DFT results

[RPBE + Boltzmann transport] CsCl-type PdCu (remark: the same calculation in r2SCAN missed its lab check): phonon-limited electrical resistivity at 295 K = 4.45 uOhm cm, phonon-limited electrical resistivity at 373 K = 5.35 uOhm cm, phonon-limited electrical resistivity at 673 K = 8.34 uOhm cm
[r2SCAN + Boltzmann transport] L10 NiZn (remark: this method missed its lab check): ρa(295 K), phonon-limited = 4.91 uOhm cm, electron-phonon resistivity at 295 K along [001] = 2.48 uOhm cm, direction-averaged phonon-limited resistivity at 295 K = 3.70 uOhm cm
[r2SCAN + Boltzmann transport with electron-phonon scattering] Tl (P6_3/mmc, No. 194) (remark: the phonons aren't converged): ρa(295 K), phonon-limited = 22.9 uOhm cm, electron-phonon resistivity at 295 K along [001] = 15.6 uOhm cm, phonon-limited electrical resistivity at 295 K from the direction-averaged conductivity = 19.8 uOhm cm, EMFP at 295 K (ρλ product / phonon-limited resistivity) = 5.72 nm
[r2SCAN + Boltzmann transport] Zr4Al3 (P6/mmm) (remark: this method missed its lab check): ρa(295 K), phonon-limited = 29.8 uOhm cm, electron-phonon resistivity at 295 K along [001] = 14.8 uOhm cm, direction-averaged phonon-limited resistivity at 295 K = 22.2 uOhm cm
[r2SCAN + Boltzmann transport with electron-phonon scattering] RhHg2 (P4/mmm, No. 123) (remark: this method missed its lab check): ρa(295 K), phonon-limited = 4.21 uOhm cm, electron-phonon resistivity at 295 K along [001] = 7.30 uOhm cm, phonon-limited electrical resistivity at 295 K from the direction-averaged conductivity = 4.90 uOhm cm, EMFP at 295 K (ρλ product / phonon-limited resistivity) = 31.4 nm
[RPBE + Boltzmann transport with electron-phonon scattering] Li3Pd (Fm-3m, No. 225) (remark: the same calculation in r2SCAN missed its lab check): phonon-limited electrical resistivity at 295 K = 10.5 uOhm cm, EMFP at 295 K (ρλ product / phonon-limited resistivity) = 13.0 nm
[r2SCAN + Boltzmann transport with electron-phonon scattering] Ta2Si (I4/mcm, No. 140) (remark: this method missed its lab check): ρa(295 K), phonon-limited = 42.8 uOhm cm, electron-phonon resistivity at 295 K along [001] = 27.9 uOhm cm, phonon-limited electrical resistivity at 295 K from the direction-averaged conductivity = 36.4 uOhm cm, EMFP at 295 K (ρλ product / phonon-limited resistivity) = 4.50 nm
[RPBE + Boltzmann transport with electron-phonon scattering] B2 ScZn (Pm-3m, No. 221) (remark: the same calculation in r2SCAN missed its lab check): phonon-limited electrical resistivity at 295 K = 21.6 uOhm cm, EMFP at 295 K (ρλ product / phonon-limited resistivity) = 4.98 nm
[PBEsol + Boltzmann transport] YAu2 (I4/mmm, No. 139) (remark: the same calculation in r2SCAN missed its lab check): ρa(295 K), phonon-limited = 10.9 uOhm cm, electron-phonon resistivity at 295 K along [001] = 8.84 uOhm cm, direction-averaged phonon-limited resistivity at 295 K = 10.1 uOhm cm
[PBEsol + Boltzmann transport] Cr3Si-type Mo3Sn (remark: the same calculation in r2SCAN missed its lab check): phonon-limited electrical resistivity at 295 K = 17.1 uOhm cm, phonon-limited electrical resistivity at 373 K = 22.1 uOhm cm, phonon-limited electrical resistivity at 673 K = 40.9 uOhm cm
[r2SCAN + Boltzmann transport with electron-phonon scattering] YPb3 (Pm-3m, No. 221) (remark: this method missed its lab check): phonon-limited electrical resistivity at 295 K = 27.9 uOhm cm, EMFP at 295 K (ρλ product / phonon-limited resistivity) = 3.61 nm
[r2SCAN + Boltzmann transport with electron-phonon scattering] delta-TaNi3, setting with a shortest and b longest (remark: this method missed its lab check): ρa(295 K), phonon-limited = 18.1 uOhm cm, b-axis phonon-limited resistivity at 295 K = 16.6 uOhm cm, electron-phonon resistivity at 295 K along [001] = 41.9 uOhm cm, phonon-limited electrical resistivity at 295 K from the direction-averaged conductivity = 21.5 uOhm cm, EMFP at 295 K (ρλ product / phonon-limited resistivity) = 6.22 nm